Crystal & Symmetry & Case & Theory & Remark & Result \\
\hline
gas-phase reaction As(NiPr2)3 → As(NHiPr)(NiPr2)2 + propene & - & - & ωB97M(2)//PBE0-D3(BJ) & not checked against measurements & 298 K reaction enthalpy 43.6 kJ mol⁻¹ \\
gaseous PdF3 & - & name: palladium trifluoride & r2SCAN-D4//ωB97X-D3(BJ) & not checked against measurements & vertical first electron affinity 3.71 eV; AEA 4.14 eV; first VDE of the corresponding monoanion 4.36 eV \\
absorbed moisture (a single H2O, molecular or as two -OH groups) in low-density amorphous InGaZnO$_{4}$ at 4.75 g/cc & - & mean over sites beside voids, Fermi level at the conduction band minimum, against water vapour & DD-PBE0 & a learned potential made the glass; not checked against measurements, and a related check on crystals missed; without dispersion & formation energy (charge 0, as two hydroxyls) -1.50 eV; formation energy (charge 0, as a whole molecule) -1.01 eV \\
amorphous In-Zn-O with In:Zn = 5:1 & - & O atom (bonded to 3 In and 1 Zn; 2.97 Å from the defect) at an O vacancy (charge 0; the missing O was bonded to 4 In; nearest metals In at 2.0 Å, In at 2.1 Å, In at 2.3 Å, In at 2.4 Å and In at 3.5 Å) & LAK on r2SCAN geometries & such values missed their lab check; a learned potential made the glass; it may ionize in a larger cell & ¹⁷O quadrupolar coupling constant C_Q -2.49 MHz \\
OSG network (SiCOH) of composition Si$_{30}$C$_{10}$O$_{55}$H$_{30}$ with a third as many CH3 groups as silicon atoms & - & reaction Si-O + HCl → Si-Cl + H-O of one molecule with one Si-O bond, single site chosen for low product energy, bond length: 1.63 Å, attacked Si coordination: 3 O + 1 C, leaving O coordination: 2 Si, bond angle at that O: 151° & r2SCAN+rVV10 & not checked against measurements; the glass is a bond-switching model & ΔE(free molecule + empty glass → pre-reaction complex) -0.12 eV \\
monoclinic hafnia & P2$_{1}$/c, no. 14 & Pb-on-Hf substitution (PbHf), N↑ − N↓ equivalent to 1 μB at q = -1 and 0 μB at q = -2 & r²SCAN & one charge is never the lowest (negative U); such values missed their lab check & structural relaxation energy of the q = -1 state from the atomic positions of the q = -2 state 0.91 eV; Huang–Rhys factor in charge state -1, starting from the geometry of charge state -2 17; effective harmonic phonon energy of the q = -1 potential energy curve in the -1/-2 configuration coordinate diagram 45 meV; structural relaxation energy of the q = -2 state from the atomic positions of the q = -1 state 0.96 eV; Huang–Rhys factor in charge state -2, starting from the geometry of charge state -1 19; effective harmonic phonon energy of the q = -2 potential energy curve in the -1/-2 configuration coordinate diagram 44 meV \\
gas-phase ion-pair formation e⁻ + GeCl2(OiPr) → GeCl(OiPr)⁺ + Cl⁻ + e⁻ & - & - & PBE0-D3(BJ)//ωB97X-D3(BJ) & not checked against measurements & thermochemical threshold E$_{th}$(0 K) 7.67 eV \\
free pair of neutral neon and scandium atoms & - & minimum-energy electronic state among those found & scalar-relativistic r2SCAN & - & HOMO eigenvalue at an interatomic distance of 0.4 Å -4.22 eV; HOMO eigenvalue at an interatomic distance of 0.45 Å -4.17 eV; HOMO eigenvalue at an interatomic distance of 0.5 Å -4.05 eV; HOMO eigenvalue at an interatomic distance of 0.6 Å -3.72 eV; HOMO eigenvalue at an interatomic distance of 0.7 Å -2.96 eV; HOMO eigenvalue at an interatomic distance of 0.8 Å -2.45 eV \\
monolayer CuInP$_{2}$S$_{6}$ in the CuInP$_{2}$S$_{6}$-type structure & - & +4% in-plane biaxial strain, no polar off-centering, same unit cell as the polar structure & HSE06 on r2SCAN+rVV10 geometries & not checked against measurements & energy relative to the polar phase 351.96 meV per 10-atom cell \\
the aqueous cleavage of the Si-N bond of SiH2(NH2)-NHSiH3 (a cluster model of hydrogen-rich nitride or polysilazane) by water & - & 3 further explicit waters, in pure water, associative path & ωB97M-V/SMD//B3LYP-D4 & this method missed its lab check; no saddle was found, so a constrained structure stands in for it & electronic energy of the fourth transition state (Si–N bond breaking) with respect to the isolated reactants -34.4 kJ mol⁻¹ \\
P21/c Hf$_{0.5}$Zr$_{0.5}$O$_{2}$ with 6.25% of the cations replaced by Ge & - & fully relaxed, single Hf$_{15}$Zr$_{15}$Ge$_{2}$O$_{64}$ SQS & r2SCAN+rVV10 & - & orientationally averaged static dielectric constant, clamped cell 18.6; smallest principal component of the clamped static dielectric tensor 15.6; intermediate principal clamped static permittivity ε^S 19.1; largest principal static dielectric constant at fixed strain 21.1 \\
HBr adsorbed on a free monolayer of WS2 & - & coverage 0.72 per nm², intact & r2SCAN+rVV10 & - & adsorption-induced deformation energy of the surface 0.00 eV; adsorbate contribution to the deformation energy 0.00 eV; interaction energy of the deformed adsorbate and surface -0.17 eV; E$_{ads}$,nl (nonlocal dispersion part of the adsorption energy) -0.11 eV; zero-point vibrational energy difference upon adsorption 0.02 eV; highest harmonic vibrational frequency of the adsorbate 2499 cm^-1 \\
zirconium trialuminide & I4/mmm, no. 139 & vacancy on the Zr sublattice (VZr), D0₂₃ structure & GGA-PBEsol & the same calculation in r2SCAN missed its lab check on diffusion in compounds & effective formation energy at 300 °C and exact stoichiometry 1.58 eV \\
silicon-I & - & substitutional B impurity next to a Mn interstitial defect (B$_{\mathrm{Si}}$–Mn$_{\mathrm{i}}$), charge +1, spin 5/2, about C3v symmetry, nucleus: Si with 4 Si at 2.35 to 2.47 Å and 1 Mn at 2.48 Å, 2.48 Å from the atom with the most spin, mean of 3 alike & HSE & - & Voronoi atomic spin population ρ 0.069 electrons; spin-up minus spin-down s occupation in the atom's PAW sphere -0.001 electrons; atomic p spin population ρ$_{p}$ (PAW sphere) 0.019 electrons; d contribution to the site's PAW-sphere spin magnetisation 0.005 electrons \\
amorphous oxide with a metal composition of In:Ga:Zn = 1:3:2 & - & O atom (bonded to 2 Ga and 1 Zn; 3.02 Å from the defect) at an O vacancy (charge +2; the missing O was bonded to 2 Ga and 1 Zn; nearest metals Ga at 2.3 Å, Zn at 2.7 Å, Ga at 3.2 Å, Ga at 3.4 Å and Zn at 3.5 Å) & LAK on r2SCAN geometries & such values missed their lab check; a learned potential made the glass & ¹⁷O quadrupolar coupling constant C_Q 4.63 MHz \\
amorphous oxide with a metal composition of In:Ga:Zn = 3:2:1 & - & O atom (bonded to 1 In and 2 Ga at 1.85 to 2.12 Å), no defects, quench #2 & r2SCAN with semicore states & such values missed their lab check; a learned potential made the glass & ¹⁷O quadrupolar coupling constant C_Q 4.71 MHz \\
alpha-aluminum oxide & R$\bar{3}$c, no. 167 & C-on-Al substitution (CAl), ground-state structure at each charge state q & HSE & not checked against measurements & formation energy change ΔE$_{form}$ at the VBM for defect charge -1 and a -1.5% hydrostatic change in cell volume 36 meV; formation energy change ΔE$_{form}$ at the VBM for defect charge -1 and a +1.5% hydrostatic change in cell volume -47 meV; change in defect formation energy at -2% biaxial strain in the (001) plane for charge state -1, with the Fermi level at the VBM -138 meV; change in defect formation energy at +2% biaxial strain in the (001) plane for charge state -1, with the Fermi level at the VBM -149 meV; formation energy relative to the unstrained crystal at -1% strain under [100] uniaxial stress, charge -1, Fermi energy at the valence band edge -23 meV; formation energy relative to the unstrained crystal at +1% strain under [100] uniaxial stress, charge -1, Fermi energy at the valence band edge -25 meV \\
amorphous SiO$_{2}$ with 4.1 OH/nm² & - & reaction O-H* + O-SiH2(NHtBu)* → (O)2SiH2* + tBuNH2 (later ligand exchange; following O-H* + SiH2(NHtBu)2 → O-SiH2(NHtBu)* + tBuNH2; the grafted Si is bonded to one O of the surface), in-plane supercell area 1.45 nm² & RPBE//r2SCAN+rVV10 & not checked against measurements; may be largely strain; one patch of a glass that a learned potential made & overall reaction energy, products separated -0.26 eV; reaction energy with products still adsorbed 0.37 eV; desorption energy of the gaseous product -0.63 eV \\
entrance-channel complex of the gas-phase MoO$_{2}$F$_{2}$ + HCOOH → MoO$_{2}$(HCOO)F + HF protolysis & - & total electron spin 0 & PW6B95-D3(BJ)//ωB97X-D3(BJ) & not checked against measurements & 298 K enthalpy referenced to the isolated reactants -57.2 kJ mol⁻¹ \\
Pca2₁ Hf$_{0.5}$Zr$_{0.5}$O$_{2}$ with 3.12% Ge on the cation sites & - & fully relaxed, single Zr$_{16}$Hf$_{15}$GeO$_{64}$ SQS & r2SCAN+rVV10 & - & O effective coordination number 3.3; average bond length of O 2.125 angstrom \\
Cl adsorbed on clean Mo(110), coverage 14.3 nm⁻² & - & removal of one surface atom as MoCl4(g), 0.84 nm² slab cell & RPBE//r2SCAN+rVV10 & not checked against measurements; a rebuilt layer, which a real surface needn't reach; an upper bound & ΔE$_{removal}$ at the most favorable site found, with any ligands drawn from the surface -1.77 eV \\
BH$_{2}$OC(CF$_{3}$)(CHC(CF$_{3}$)(O))* → hfac* + BH$_{2}$* on Rh(111) & - & hfac: hexafluoroacetylacetonate & harmonic transition-state theory on optB88-vdW//rev-vdW-DF2 & the same calculation in rev-vdW-DF2 missed its lab check on barriers; a bond is so stretched that an adsorbate may be little more than its pieces; the barrier may be far too high, as the path may not begin at the reactant's lowest pose & log₁₀ of the forward rate constant k$_{f}$ (s⁻¹) at 200 °C 5.6; log₁₀ of the forward rate constant k$_{f}$ (s⁻¹) at 300 °C 6.8; log₁₀ of the forward rate constant k$_{f}$ (s⁻¹) at 400 °C 7.7 \\
H-passivated Si$_{0.5}$Ge$_{0.5}$(100)-2×1 surface with one H atom per dimer atom & - & band of the Hf-Si stretch of Si bonded to three Ge and Hf (mixed with the motion of the slab's own bonds; Hf-Cl stretch of Cl bonded to Hf; one mode per cell) at the reacting site after the step Si-H* + HfCl4 → Si-HfCl3* + HCl, 1.2 nm² per periodic cell & rev-vdW-DF2 & one random arrangement of the alloy; the product may have lower forms & average length of the bonds undergoing the stretching vibration 2.642 angstrom \\
silver orthoborate & R32, no. 155 & at the r2SCAN equilibrium geometry & r2SCAN with spin–orbit coupling + Boltzmann transport with a constant relaxation time & the same calculation in r2SCAN missed its lab check on Hall coefficients for a constant mean free path; the lattice has imaginary phonons at 295 K in one or more functionals; a component's sign depends on the scattering that is assumed & 295 K ordinary Hall coeff. (low field, B along a, − for electrons, + for holes) -114 ×10⁻¹⁰ m³/C; normal Hall coefficient at 295 K in a weak magnetic field parallel to c (negative for n-type conduction) -149 ×10⁻¹⁰ m³/C; directionally averaged low-field Hall coefficient R$_{0}$ at T = 295 K -126 ×10⁻¹⁰ m³/C \\
the aqueous cleavage of the Si-N bond of SiF3-N(SiH3)2 (a cluster model of silicon nitride) by NH2O⁻ & - & 3 further explicit waters, etchant at 1 mol/L, associative path & ωB97M-V/C-PCM//B3LYP-D4 & this method missed its lab check & G$_{rel}$ of the reactant complex (RC) at 25 °C, with the infinitely separated reactants set to zero 344.7 kJ mol⁻¹; Gibbs energy change from the separated reactants to the first intermediate (adduct) at 25 °C -27.0 kJ mol⁻¹; free energy of the second transition state (Si–O bond formation and hydrogen transfer) with respect to the isolated reactants at 25 °C -14.1 kJ mol⁻¹; G$_{rel}$ of intermediate 2 (adduct, 25 °C, reference: reactants at infinite separation) -82.9 kJ mol⁻¹; Gibbs free energy of TS3 (Si-N bond cleavage) relative to the separated reactants at 25 °C -63.8 kJ mol⁻¹; Gibbs energy of the third reaction intermediate (adduct) minus the summed Gibbs energies of the individual reactants at 25 °C -99.3 kJ mol⁻¹ \\
β-Ga2O3 & C2/m & Ta on Ga's site, in its lowest form at each charge & r²SCAN & one charge would lose its carrier to a band; not checked against measurements & (2+/+) CTL above the VBM 3.05 eV; pressure dependence of the (+2/+1) level above E$_{V}$, d(E$_{T}$ − E$_{V}$)/dP 6 meV/GPa; linear pressure coefficient of E$_{CBM}$ − ε(+2/+1) 39 meV/GPa \\
tetragonal (P42/nmc) Hf0.5Zr0.5O2 & - & clamped to the polar phase's (011) plane at -1% biaxial strain, in its own lowest orientation, one quasi-random Hf16Zr16O64 cell & DFT-LDA & the same calculation in r2SCAN+rVV10 missed its lab check; functionals disagree widely & orientationally averaged static dielectric constant, clamped cell 52.0; out-of-plane static dielectric constant (constant strain, c axis in plane) 89.5; smallest principal component of the clamped static dielectric tensor 19.0; intermediate principal clamped static permittivity ε^S 47.5; largest principal static dielectric constant at fixed strain 89.5 \\
amorphous oxide with a metal composition of In:Ga:Zn = 2:1:1 & - & O atom (bonded to 1 In and 3 Ga; 3.71 Å from the defect) at interstitial H (charge +1; as a hydroxyl; nearest metals Ga at 2.3 Å, In at 2.4 Å, Ga at 2.5 Å, Ga at 2.8 Å and In at 3.0 Å) & r²SCAN & not checked against measurements; a learned potential made the glass; without the cell's charged background, about 0.2 eV higher per unit of positive charge; with the core hole its sign may differ & ΔE$_{B}$(O 1s, initial state) with respect to the pristine-film O average 0.16 eV; ΔE$_{B}$(O 1s, initial state) with respect to the same site in the defect-free cell 0.12 eV \\
cubic Laves phase HfNi$_{2}$ & - & at the r2SCAN equilibrium geometry & r2SCAN with spin–orbit coupling & - & ballistic-limit conductance per cross-sectional area, current crossing the (001) plane 0.430 ×10¹⁵ S/m²; ballistic-limit conductance per cross-sectional area, current crossing the (110) plane 0.451 ×10¹⁵ S/m²; ballistic-limit conductance per cross-sectional area, current crossing the (111) plane 0.466 ×10¹⁵ S/m² \\
FeSi-type RuSi & P213 & F on Si's site & r2SCAN with HSE06 band edges & an unsure finite-size correction; spin-orbit coupling matters here, and is left out; a charge may not be stable; this method missed its lab check & (+/0) CTL above the VBM 0.45 eV; (+/0) CTL below the CBM 0.29 eV \\
bare Co(0001) & - & reaction Ru(tmm)(CO)3 → Ru(tmm)(CO)2* + CO* (Ru(tmm)(CO)3 = tricarbonyl(trimethylenemethane)ruthenium) at a full inhibitor layer of aniline (bound by aniline → C6H6N* + ½ H2; 2.0 per nm²), 1.47 nm² cell & r2SCAN+rVV10 & not checked against measurements; the inhibitors move aside, over an unknown barrier; the top may be a constrained point on the way into the layer & TS energy relative to separated reactants 0.01 eV; shift of the transition-state energy by the inhibitor, inhibited less uninhibited surface, each at its best site 2.69 eV \\
a regular O atom near the interface of amorphous SiO2 on amorphous InGaZnO4 (model 2) & - & 6.6 Å into the amorphous InGaZnO4 from interface 1, total charge +1, reaction: O-H → H on another O, sought towards the channel's middle & HSE06 + transition-state theory with a kT/h prefactor & one path at one site in one model; not checked against measurements & log₁₀ of the forward reaction rate (s⁻¹) including zero-point energy at 125 °C 10.7; log₁₀ of the forward reaction rate (s⁻¹) including zero-point energy at 400 °C 11.8; zero-point-corrected log10 of the reverse reaction rate in s⁻¹ at 125 °C -13.1; zero-point-corrected log10 of the reverse reaction rate in s⁻¹ at 400 °C -2.2 \\